formula	symmetry	case	theory	remark	highest optical phonon frequency at Γ [1/cm]
hafnium tantalum oxide Hf₃TaO	Pm3̄m, cubic	-	DFT-PBEsol	without LO-TO splitting	500
intermetallic Ta₂BeNb₃	R3̄m, rhombohedral	-	DFT (r2SCAN)	without LO-TO splitting	600
Ba2SH2	P-3m1	at 1.5 GPa	DFT-PBEsol	without LO-TO splitting	771
intermetallic Ba₂Al	I4/mmm, tetragonal	-	PET-MAD-S 1.6 (machine-learned potential)	without LO-TO splitting	166
intermetallic CuIrGa₂	Fm3̄m, cubic	-	PET-OMAD-S (machine-learned potential)	without LO-TO splitting	184
W2N	P63/mmc	+3% biaxial strain in the (10-10) plane	DFT-PBEsol	without LO-TO splitting	525
lanthanum manganese silicide LaMn₂Si₂	I4/mmm, tetragonal	-	DFT (r2SCAN)	doubtful; without LO-TO splitting	355
SrZnP	C2/m	-	DFT (r2SCAN)	without LO-TO splitting	260
hafnium platinum silicide HfPtSi	P6₃mc, hexagonal	-	DFT-PBEsol	without LO-TO splitting	324
TaNb5Ru2	I4/mmm	-	DFT-PBEsol	without LO-TO splitting	246
Sr₆SiO₈	Fm3̄m, cubic	-	DFT-PBEsol	without LO-TO splitting	522
barium copper iridium germanide Ba₂CuIrGe₆	Amm2, orthorhombic	-	DFT-PBEsol	without LO-TO splitting	230
stannite-type copper zinc germanium selenide	-	-1% (001) biaxial strain	MACE-MPA-0 (machine-learned potential)	without LO-TO splitting	245
intermetallic TiMo₅	Cmmm, orthorhombic	-	hybrid DFT (HSE06)	without LO-TO splitting	301
strontium lanthanum iron carbide Sr₃LaFe₄C₄	I4mm, tetragonal	-	DFT-PBEsol	without LO-TO splitting	629
B2NP	P3m1	+2% biaxial strain in the (10-10) plane	hybrid DFT (HSE06)	without LO-TO splitting	959
Be₂Sn₂P₃As	C2, monoclinic	+2.4% (001) biaxial strain	DFT-PBEsol	without LO-TO splitting	546
intermetallic AuPb	P2₁/m, monoclinic	-	PET-OMat-S (machine-learned potential)	without LO-TO splitting	97
ZrP2	P6/mmm	-	DFT (r2SCAN)	without LO-TO splitting	230
ordered Ge₀.₂Sn₀.₈S	R3̄m, rhombohedral	-	DFT (r2SCAN)	without LO-TO splitting	233
W4Cu	I4/mmm	-	EAM (force field)	doubtful: it relaxed to a cell whose proportions differ from the given one's by over 8%; without LO-TO splitting	214
intermetallic Cu₄Sn	I4/m, tetragonal	-1.6% (001) biaxial strain	DFT-PBEsol	without LO-TO splitting	210
Y₂O₂ClI	P4mm, tetragonal	-	DFT-PBEsol	without LO-TO splitting	534
solid hydrogen peroxide (HO)	P41212	at 6 GPa	vdW-DF-cx	without LO-TO splitting	2689
In₇N₃Sb₄	R3, rhombohedral	4 GPa	DFT-PBEsol	without LO-TO splitting	525
SeOCl₂	P2₁/m, monoclinic	-	r2SCAN+D3(BJ)	without LO-TO splitting	980
lead cadmium tin selenide PbCdSn₂Se₄	C2/m, monoclinic	+3% biaxial (010) strain at constant perpendicular cell length	PET-OMat-S (machine-learned potential)	without LO-TO splitting	142
LuZn₂SbSO₅	P1, triclinic	-	DFT-PBEsol	without LO-TO splitting	645
Sr₂Ru₄Ge₂AsP	Amm2, orthorhombic	+2% (100) biaxial strain	DFT-PBEsol	without LO-TO splitting	378
cadmium indium gallium telluride CdInGaTe₄	I4̄, tetragonal	-	DFT (r2SCAN)	without LO-TO splitting	209
Pb3HgSe3Te	R3m	-	MACE-MPA-0 (machine-learned potential)	without LO-TO splitting	149
Ga4AlN4As	R3m	-	DFT-PBEsol	without LO-TO splitting	653